Simulation summary

Cu<sub>2</sub>InSTe<sub>2</sub> [Cc, #9] by r2SCAN+rVV10 => elastic stiffness constant C<sub>46</sub> -6.0 GPa
CuNi<sub>4</sub>Ti [F-43m, #216] by DFT (r2SCAN) => average QTAIM charge of Ti 1.54 e, average QTAIM charge of Ni -0.37 e, average QTAIM charge of Cu -0.06 e
BiGaMg<sub>6</sub> [Amm2, #38] by DFT (r2SCAN) => density of states at the Fermi level with spin-orbit coupling 0.35 per eV per atom
PtV [P4/mmm, #123] by DFT (r2SCAN) => occupation n_3d per V atom 3.9, occupied V 3d band center relative to the Fermi level -1.89 eV, occupation n_5d per Pt atom 8.8, occupied Pt 5d band center relative to the Fermi level -4.38 eV
BiTi<sub>8</sub> [I4/mmm, #139] by DFT (r2SCAN) => DOS at E<sub>F</sub> 1.02 per eV per atom
Fe<sub>2</sub>O<sub>18</sub>Se<sub>6</sub>Zn<sub>3</sub> [P2<sub>1</sub>/c, #14] by r2SCAN+U => V<sub>zz</sub>(Fe) 2.67 ×10²¹ V/m², quadrupole asymmetry parameter for iron 0.38
AuBr<sub>3</sub>Tl [Cmc2<sub>1</sub>, #36] by r2SCAN+rVV10 => reflectance at 450 nm 16 %, reflectance at 550 nm 20 %, reflectance at 633 nm 21 %, reflectance at 650 nm 22 %
CsIn2Cl3 [Pmc21] by r2SCAN+rVV10 shifted to the HSE06 gap => calculated absorption edge offset above E<sub>g</sub> 0.65 eV, photon energy at which the direct absorption coefficient reaches 10 μm⁻¹ 3.01 eV, coefficient of direct absorption for 589 nm light 0.00 per μm, maximum theoretical PV efficiency for a 0.5-micrometer-thick absorber (direct absorption only) 4.4 %
AgS2IO8 [C2/m] by r2SCAN with spin–orbit coupling => valence-band spin-splitting energy 0.00 meV, linear-in-k valence-band spin-splitting parameter 0.00 eV Å, spin-splitting energy ΔE (CB) 0.00 meV, spin-splitting coefficient α<sub>CB</sub> 0.00 eV Å
Nb<sub>2</sub>S<sub>10</sub>Si [P2<sub>1</sub>2<sub>1</sub>2, #18] by r2SCAN+rVV10 shifted to the HSE06 gap => calculated absorption edge offset above E<sub>g</sub> 0.03 eV, photon energy at which the direct absorption coefficient reaches 10 μm⁻¹ 1.20 eV, coefficient of direct absorption for 589 nm light 1.8 per μm, maximum theoretical PV efficiency for a 0.5-micrometer-thick absorber (direct absorption only) 30.5 %
As<sub>2</sub>CaNi<sub>2</sub> [I4/mmm, #139] by DFT (r2SCAN) => resistivity × MFP, worst axis 14.4 ×10⁻¹⁶ Ω m²
CaLa3N [Pm-3m] by r2SCAN+rVV10 => occupation n_5d per La atom 2.2, occupied La 5d band center relative to the Fermi level -1.04 eV, occupation n_4f per La atom 0.1, occupied La 4f band center relative to the Fermi level -1.42 eV, occupation n_2p per N atom 4.0, occupied N 2p band center relative to the Fermi level -2.57 eV
BaSn<sub>4</sub>Zn [Cmcm, #63] by DFT (r2SCAN) => V<sub>zz</sub>(Ba) -2.22 ×10²¹ V/m², quadrupole asymmetry parameter for barium 0.30, absolute value of eQV_zz/h at the barium nucleus 12.6 MHz, highest Ba NQR frequency 6.42 MHz, V<sub>zz</sub>(Zn) 1.77 ×10²¹ V/m², quadrupole asymmetry parameter for zinc 0.94
CoFe<sub>2</sub>Pt<sub>2</sub> [C2/m, #12] by DFT (r2SCAN) => plasma energy ħω_p 5.33 eV, root mean square (RMS) electron velocity on the Fermi surface 5.12 ×10⁵ m/s, interconnect figure of merit ρλ 11.9 ×10⁻¹⁶ Ω m², ħω_p,min 5.28 eV, plasma frequency along the direction where it is highest 5.39 eV, product of bulk resistivity and mean free path (ρ<sub>0λ</sub>) along the optimal axis 11.5 ×10⁻¹⁶ Ω m²
triple perovskite Ba<sub>3</sub>Nb<sub>2</sub>NiO<sub>9</sub> by r2SCAN+U => occupation n_5p per Ba atom 5.9, band center ε_5p − E<sub>VBM</sub> of occupied Ba states -10.32 eV, occupation n_3d per Ni atom 8.2, band center ε_3d − E<sub>VBM</sub> of occupied Ni states -2.46 eV, occupation n_4d per Nb atom 2.6, band center ε_4d − E<sub>VBM</sub> of occupied Nb states -3.35 eV
AuI<sub>3</sub>Te [P1, #1] by r2SCAN+rVV10 => occupation n_5d per Au atom 9.7, band center ε_5d − E<sub>VBM</sub> of occupied Au states -2.82 eV, occupation n_5s per Te atom 2.0, band center ε_5s − E<sub>VBM</sub> of occupied Te states -11.40 eV, occupation n_5p per Te atom 3.6, band center ε_5p − E<sub>VBM</sub> of occupied Te states -3.49 eV
Br<sub>8</sub>In<sub>2</sub>Sn<sub>3</sub> [C2/m, #12] by r2SCAN+rVV10 => electron effective mass m<sub>e</sub>* at 23° to [101] 0.27 m_e, electron effective mass m<sub>e</sub>* along the b direction 0.61 m_e, electron effective mass m<sub>e</sub>* at 8° to [10−1] 0.81 m_e
InLaPo<sub>2</sub> [Amm2, #38] by r2SCAN+rVV10 => occupation n_5d per La atom 2.0, band center ε_5d − E<sub>VBM</sub> of occupied La states -2.86 eV, occupation n_4f per La atom 0.2, band center ε_4f − E<sub>VBM</sub> of occupied La states -1.71 eV, occupation n_5s per In atom 1.4, band center ε_5s − E<sub>VBM</sub> of occupied In states -5.05 eV
Cr<sub>2</sub>O<sub>4</sub>Ti [I4<sub>1</sub>/amd, #141] by r2SCAN+U => largest sphere-integrated spin magnetisation 2.98 Bohr magnetons, energy of the lowest competing magnetic order relative to the lowest altermagnetic order -0.8 meV per magnetic atom
CCa<sub>2</sub>Fe<sub>2</sub>Ge<sub>2</sub> [C2/m, #12] by DFT (r2SCAN) => magnetic moment per atom 0.00 Bohr magnetons per atom
C<sub>2</sub>N<sub>10</sub>Sr<sub>11</sub> [P4<sub>2</sub>/mnm, #136] by DFT (r2SCAN) => energy spacing of the two uppermost valence bands 0.00 eV
CaSiN2 [P21/c] by DFT (r2SCAN) => V<sub>zz</sub>(Ca) -3.63 ×10²¹ V/m², quadrupole asymmetry parameter for calcium 0.63, absolute value of eQV_zz/h at the calcium nucleus 3.58 MHz, highest Ca NQR frequency 0.734 MHz, V<sub>zz</sub>(Si) 2.27 ×10²¹ V/m², quadrupole asymmetry parameter for silicon 0.55
Sr6CaH12 [R-3] by DFT (r2SCAN) => plasma energy ħω_p 1.62 eV, root mean square (RMS) electron velocity on the Fermi surface 2.90 ×10⁵ m/s, interconnect figure of merit ρλ 58.8 ×10⁻¹⁶ Ω m², ħω_p,min 1.60 eV, plasma frequency along the direction where it is highest 1.63 eV, product of bulk resistivity and mean free path (ρ<sub>0λ</sub>) along the optimal axis 57.9 ×10⁻¹⁶ Ω m²
Ba<sub>5</sub>Ga<sub>2</sub>Zn [I4/mcm, #140] by DFT (r2SCAN) => K<sub>0</sub> 18 GPa
Fe<sub>4</sub>Sb<sub>4</sub>Ti<sub>5</sub> [R3m, #160] by DFT (r2SCAN) => largest sphere-integrated spin magnetisation 1.91 Bohr magnetons
ordered CdSe<sub>0.2</sub>S<sub>0.8</sub> [R3m, #160] by r2SCAN+rVV10 shifted to the HSE06 gap => long-wavelength refractive index 2.34, high-frequency dielectric constant 5.49, refractive index n (λ = 589 nm) 2.57, Δn (long-wavelength limit) 0.000, birefringence Δn at 589 nm 0.079, photon energy at which the direct absorption coefficient reaches 1 μm⁻¹ 1.80 eV
MoO<sub>7</sub>SeZn<sub>2</sub> [P2<sub>1</sub>, #4] by DFT (r2SCAN) => m*<sub>DOS</sub> (electrons) 3.9 m_e, effective density of states in the conduction band at 300 K 1.9e+20 per cm³, energy distance from the lowest conduction band to the next 0.00 eV, hole effective mass 5.1 m_e, effective hole mass for density of states calculations 7.0 m_e, effective density of states in the valence band at 300 K 4.7e+20 per cm³
B<sub>2</sub>Co<sub>5</sub>GaMg<sub>2</sub> [P4/mbm, #127] by DFT (r2SCAN) => real dielectric function ε<sub>1</sub>(633 nm) -0.13, imaginary part of the dielectric function at 633 nm 16
I<sub>7</sub>Tl<sub>3</sub>U [P1, #1] by r2SCAN+U => magnetization 0.044 T
B<sub>4</sub>Ba<sub>2</sub>Se<sub>13</sub> [P2<sub>1</sub>/c, #14] by DFT (r2SCAN) => m*<sub>DOS</sub> (electrons) 1.3 m_e, effective density of states in the conduction band at 300 K 3.6e+19 per cm³, energy distance from the lowest conduction band to the next 0.06 eV, hole effective mass 3.0 m_e, effective hole mass for density of states calculations 3.4 m_e, effective density of states in the valence band at 300 K 1.6e+20 per cm³
NaAg2Cl5 [Cmcm] by r2SCAN+rVV10 => average QTAIM charge of Na 0.89 e, average QTAIM charge of Ag 0.83 e, average QTAIM charge of Cl -0.51 e
OsSiZr [Pnma, #62] by DFT (r2SCAN) => elastic stiffness constant C<sub>11</sub> 328 GPa, elastic stiffness constant C<sub>12</sub> 112 GPa, elastic stiffness constant C<sub>13</sub> 172 GPa, elastic stiffness constant C<sub>22</sub> 336 GPa, elastic stiffness constant C<sub>23</sub> 183 GPa, elastic stiffness constant C<sub>33</sub> 351 GPa